Calculated properties

| compound | symmetry | case | functional | remark | result |
|---|---|---|---|---|---|
| HfNiB₂ | Cmcm, No. 63 | hydrogen interstitial defect (Hᵢ) | r2SCAN | - | interstitial hydrogen binding energy -1.11 eV; partial atomic volume of a single added H atom 2.6 Å³; M_tot(host cell + one H atom) − M_tot(host cell) 0.00 Bohr magnetons |
| LuCo₄Si₂ | P4₂/mnm, No. 136 | hydrogen interstitial defect (Hᵢ) | r2SCAN | - | interstitial hydrogen binding energy -0.07 eV; partial atomic volume of a single added H atom 0.9 Å³; M_tot(host cell + one H atom) − M_tot(host cell) -0.98 Bohr magnetons; net moment loss −ΔM on addition of one H atom 0.98 Bohr magnetons |
| PaCu₂Si₂ | I4/mmm, No. 139 | hydrogen interstitial defect (Hᵢ) | r2SCAN | - | interstitial hydrogen binding energy -0.57 eV; partial atomic volume of a single added H atom 3.0 Å³ |
| LiAuIn₃Pb | Cmcm, No. 63 | hydrogen interstitial defect (Hᵢ) | r2SCAN | - | interstitial hydrogen binding energy -0.69 eV; partial atomic volume of a single added H atom 5.3 Å³; M_tot(host cell + one H atom) − M_tot(host cell) 0.00 Bohr magnetons |
| Fe₇Co₄Ga | P-1, No. 2 | hydrogen interstitial defect (Hᵢ) | r2SCAN | - | interstitial hydrogen binding energy -0.44 eV; partial atomic volume of a single added H atom 3.1 Å³; M_tot(host cell + one H atom) − M_tot(host cell) -0.02 Bohr magnetons; net moment loss −ΔM on addition of one H atom 0.02 Bohr magnetons |
| Be₂GeSiAs₄ | I-4, No. 82 | hydrogen interstitial defect (Hᵢ) | r2SCAN+rVV10 | - | interstitial hydrogen binding energy -1.76 eV; partial atomic volume of a single added H atom 5.3 Å³; M_tot(host cell + one H atom) − M_tot(host cell) 0.00 Bohr magnetons |
| UFe₂SiC | Cmcm, No. 63 | hydrogen interstitial defect (Hᵢ) | r2SCAN | - | interstitial hydrogen binding energy -0.43 eV; partial atomic volume of a single added H atom 1.7 Å³; M_tot(host cell + one H atom) − M_tot(host cell) 0.31 Bohr magnetons |
| ZrCu2Zn3 | P6/mmm | interstitial H | r2SCAN | - | interstitial hydrogen binding energy 0.00 eV; partial atomic volume of a single added H atom 1.9 Å³; M_tot(host cell + one H atom) − M_tot(host cell) 0.00 Bohr magnetons |
| Tb₆YTe₈ | Fm-3m, No. 225 | hydrogen interstitial defect (Hᵢ) | r2SCAN+rVV10 | in a cell of 15 atoms | interstitial hydrogen binding energy 0.01 eV; partial atomic volume of a single added H atom 3.5 Å³ |
| TiWC2 | I41/amd | interstitial H | r2SCAN | in a cell of 16 atoms | interstitial hydrogen binding energy -1.69 eV; partial atomic volume of a single added H atom 4.2 Å³ |
| CsIr₂Al₉ | P6/mmm, No. 191 | hydrogen interstitial defect (Hᵢ) | r2SCAN | - | interstitial hydrogen binding energy 0.62 eV; partial atomic volume of a single added H atom 3.9 Å³; M_tot(host cell + one H atom) − M_tot(host cell) 0.00 Bohr magnetons |
| Zr₄C₃ | C2/m, No. 12 | hydrogen interstitial defect (Hᵢ) | r2SCAN | - | interstitial hydrogen binding energy 0.85 eV; partial atomic volume of a single added H atom -0.5 Å³; M_tot(host cell + one H atom) − M_tot(host cell) 0.00 Bohr magnetons |